With rev-vdW-DF2, we obtain for the (0001) facet of rhombohedral In<sub>2</sub>O<sub>3</sub> (12.3-Å-thick slab) (remark: doubtful: it includes the strain energy of another functional's geometry) a surface energy γ of 1.31 J m⁻².
With revTPSS, we obtain for a neutral Zn vacancy in Mg3ZnO4 (space group Pm-3m) (32-atom cell, from the pure elements) (remark: doubtful: it includes the strain energy of another functional's geometry) an energy of formation of 4.03 eV.
Calculations on the (11-20) surface of ZrSiC2 (space group R3m) (8.2 Å film) with optB88-vdW yield a calculated minimum direct band gap of 0.844 eV.
With DFT (PBEsol), we obtain for the neutral point defect V<sub>C</sub> (next to 3 Mo and 1 Si) in C<sub>2</sub>MoSi (space group P6<sub>3</sub>mc) (periodic cell with 32 atoms) a density of states within about 0.4 eV of the Fermi energy of 0.478 states/eV per atom.